First-principles data

With rev-vdW-DF2, we obtain for the elementary step CHNC(CH3)NC* + * → CNC(CH3)NC* + H* on Ru(10-15) (remark: not checked against measurements) a reaction energy with each species adsorbed separately of -0.46 eV. With scalar-relativistic Hartree-Fock, we obtain for a pair of neutral Y and Ta atoms in vacuum (lowest electronic state found, head-on collision, by centre-of-mass energy) (remark: not checked against measurements) a minimum approach distance at an energy of 300 eV of 0.941 Å, a minimum approach distance at an energy of 1000 eV of 0.696 Å and a minimum approach distance at an energy of 3000 eV of 0.514 Å. Calculations on an O atom (bonded to 3 In at 2.04 to 2.09 Å) in am-In2O3 (defect-free, quenched sample 1) with r2SCAN with semicore states (remark: such values missed their lab check; a learned potential made the glass) yield a ¹⁷O NMR quadrupolar coupling parameter C_Q of 3.67 MHz. With ωB97X-D3(BJ), we obtain for the product complex of the gas-phase reaction SiCl3(CH2CH2CH3) + Si(O)(OSiH3)3 → SiCl3(CH2CH2CH2) + Si(OH)(OSiH3)3 (doublet; second reactant: a molecular model of a non-bridging oxygen, which is an Si-O radical; surface modeled: silica) an interatomic distance R(C-H) for the bond cleaved during the reaction of 2.17 Å, a C–H Mayer BO (bond cleaved in the reaction) of 0.12, a distance between the O and H atoms that become bonded in the reaction of 0.97 Å and a MBO of the O–H bond that forms in the reaction of 0.89. Calculations on one NO molecule in amorphous SiCN:H dielectric whose H atomic fraction is 39% (represented by Si36N22C28H54) with PBE0-D3(BJ) on r2SCAN+rVV10 geometries (remark: not checked against measurements; the glass is a bond-switching model; the search can miss sites where the gas takes an electron or reacts; in some cells the barrier is only a lower bound for its path, or the top is approximate, as no saddle converged) yield a median percolation barrier for permeation through 5 glass cells, each measured from the free gas of 0.26 eV and a median diffusion activation energy ED (5 cells, maximum along the most favourable pathway through the glass, measured from the most stable site) of 0.45 eV. Calculations on an O atom (neighbours Zn at 1.83 Å (which has 3 O), Zn at 1.92 Å (4 O), In at 2.10 Å (4 O); 3.96 Å from the defect) at an O vacancy holding one H (charge -1; as H on metal; the missing O was bonded to 3 In and 1 Zn; nearest metals Zn at 1.9 Å, In at 2.2 Å, In at 2.6 Å, In at 3.1 Å and Zn at 3.7 Å) in amorphous In-Ga-Zn-O (In:Ga:Zn = 1:1:2) with LAK ΔSCF on r2SCAN geometries (remark: not checked against measurements; a learned potential made the glass; metals trap two of the electrons, and in HSE06 such forms are almost never as stable as charge +1; includes a lasting rearrangement of the glass; without the cell's charged background, about 0.2 eV higher per unit of positive charge) yield an O 1s core-level shift (CLS) from the mean O binding energy in the pristine film of -1.04 eV. With r2SCAN on PBEsol geometries, we obtain for structurally amorphous Ir20Si80 (melt-quenched) (remark: not fully relaxed; a learned potential made the glass) an electronic density of states at the Fermi energy of 0.23 states/(eV atom). With rev-vdW-DF2, we obtain for SiCl4 on unpassivated TiN(100) (coverage 0.86 per nm², intact) (remark: the same calculation in r2SCAN+rVV10 missed its lab check; at best metastable, as a reacted form is lower in r2SCAN+rVV10) an adsorption energy, defined as E(adsorbate/surface) − E(surface) − E(free adsorbate) of -1.94 eV. With ωB97X-D3(BJ), we obtain for gaseous BCl3(OMe2)⁻ (doublet, in loosely held pieces, anion of: trichloro(dimethyl ether)boron) a net atomic charge of boron in the Hirshfeld scheme of 0.10 e, a lowest net atomic charge on Cl from Hirshfeld population analysis of -0.27 e, a most positive chlorine Hirshfeld atomic charge of -0.26 e, a B Hirshfeld spin population of 0.00 and a per-atom Cl Hirshfeld spin population of 0.00. With r2SCAN+rVV10, we obtain for wurtzite GaN with 4.17% Ca and 4.17% Ti on the cation sublattice (stress-free, one quasi-random Ga44Ca2Ti2N48 cell) an effective coordination number of N of 3.9 and an average bond length of N of 1.950 Å. With LC-ωPBE-D3(BJ)/SMD//B3LYP-D4 with no outer waters and a literature proton hydration energy, we obtain for the aqueous equilibrium [Ni(HSO4)(H2O)5]⁺ ⇌ [Ni(SO4)(H2O)5] + H⁺ (ligand, in any protonation state: sulfate) (remark: the same calculation in ωB97M-V/SMD missed its lab check; the method's mean absolute error on like measurements is 4.1 log units) a −log Ka at 25 °C of -1.4. Calculations on gaseous CoO(OH) (name: hydroxooxocobalt) with ωB97M-V without VV10//ωB97X-D3(BJ) (remark: not checked against measurements) yield a rotationally averaged electronic polarisability in the static limit of 5.65 Å³.